GaSb (F-43m) (in shear on (111) along [-1-12], other stresses relaxed) was studied in r2SCAN, where its d(Ga–Sb) of the most stretched bond at shear strain γ = 31.5% equals 2.836 angstrom.